Task: estimate the HSE06 hybrid DFT result for a V_Ga-Zn_Ga pair in zinc-blende GaP (in the energetically most favorable arrangement on its migration route) (remark: the pair may not be bound; a rival form or path lies close; not checked against measurements).
Answer: charge-state -4 relaxation volume, Fermi level pinned to the valence band edge -10.0 Å^3 and ΔV_rel (q = -4, E_F = E_C) 2.9 Å^3